Simulation summary

Compound  Case  Theory  Remark  Result
(0001)-oriented α-Al2O3 with a hydroxylated surface (15.3 bridging OH sites/nm²)  band of the bend of OH bonded to two Al and Mo (2 modes per cell) at the reacting site after the step O-H* + O-MoF5* → (O)2MoF4* + HF (earlier: MoF6 binds at O-H and loses F as HF), 1.4 nm² supercell  r²SCAN+rVV10  such values missed their lab check in r2SCAN+rVV10; the product may have lower forms; less sure, as it couples to atoms that were held  harmonic wavenumber (intensity-weighted mean) 688 cm-1
Ru(cymene)(tmm) adsorbed on Ru(0001) precovered with 5.0 H per nm²  1.59 nm² cell, cymene: p-cymene, tmm: trimethylenemethane  RPBE//rev-vdW-DF2  the same calculation in rev-vdW-DF2 missed its lab check on clean surfaces; the search may have missed a lower arrangement of the layer  adsorption energy (negative if bound) 1.22 eV; change in adsorption energy from the clean surface (positive if weaker) 0.19 eV